First-principles data

## single Ir atom on freestanding 1H-MoSe2 monolayer with two adjacent Se column vacancies (four Se atoms missing), landing site, 77 atoms in the sheet supercell
HSE06+rVV10 on r2SCAN+rVV10 geometries results
highest occupied molecular orbital (HOMO) energy with respect to the vacuum on the atom's side of the sheet: -5.55 eV
E_LUMO − E_vac (atom side): -4.69 eV

## tantalum at the Σ5 (001) twist grain boundary in body-centered cubic molybdenum, solute at the most compressed Mo site of the GB, 1 atom per 0.99 nm²
DFT (r2SCAN) results
remark: this method missed its lab check
solute segregation energy, referenced to a substitutional site in bulk Mo (negative values favour segregation): 0.34 eV